Q: What does r2SCAN give for MgCd2Hg2S5 (C2/m, No. 12)?
A: The mean distance from the S site to its 6 nearest neighbours is 2.727 Å.

Q: What does PBEsol give for ordered Sn0.75Ge0.25S (P2/c, No. 13)?
A: The mean distance from the S site to its 6 nearest neighbours is 2.833 Å.

Task: estimate the r2SCAN result for Pb2Sn2MgCdS6 (C2, No. 5).
Answer: mean distance from the S site to its 6 nearest neighbours 2.876 Å

Task: estimate the HSE06 result for SrCa4MgS6 (C2/m, No. 12).
Answer: mean distance from the S site to its 6 nearest neighbours 2.844 Å